Simulation summary

When the Heusler Pd2TiAl (1 1 1) surface (terminated by half a plane of Al, with Pd beneath) is calculated with DFT-r2SCAN, the tensile surface stress averaged over directions is 1.5 N/m. We ran r²SCAN with HSE06 band edges on K at the Ba position in Ba2Nb2O7 [Cmc21] (Wyckoff 4a (0, 0.05, 0), at the chemical potential limit that most favors the defect) and found that its formation energy with Fermi level at valence band top (charge +1) is 1.21 eV and its formation energy with Fermi level at valence band top (charge -1) is 2.40 eV. We ran r²SCAN with HSE06 band edges on B vacancy in Ba(BF4)2 [C2/m] and found that its emission width at 300 K (hole capture at charge -3) is 0.78 eV. We ran DFT-r2SCAN on a random alloy of Au0.75Fe0.25 [Im-3m] (remark: The cell didn't keep the structure that is given, since it was strained by 20%, so its values are those of a distorted form) and found that its mixing energy is 49.2 meV/atom, its interaction parameter is 0.263 eV per shared site, its net spin moment is 0.80 μB/atom, its density is 16.31 g/cm³ and its volume above Vegard's law is 12.1 %.